First-principles data

CeZrV2O6 (R3)
functional: r2SCAN+U
closest V–O contact distance: 2.00 Å
closest Zr–O contact distance: 2.08 Å
closest Ce–O contact distance: 2.31 Å

orthorhombic WNiSi (tungsten nickel silicide) (Pnma, orthorhombic)
functional: DFT-r2SCAN
closest Ni–Si contact distance: 2.26 Å
closest W–Si contact distance: 2.56 Å

rhombohedral Dy$_{2}$SiAt$_{2}$ (R-3m, rhombohedral)
functional: r2SCAN+rVV10
closest Dy–Si contact distance: 2.88 Å
closest Dy–At contact distance: 3.22 Å

orthorhombic KTl$_{2}$Sb (potassium thallium antimonide) (Cmcm, orthorhombic)
functional: r2SCAN+rVV10
closest Tl–Sb contact distance: 3.19 Å
closest K–Sb contact distance: 3.53 Å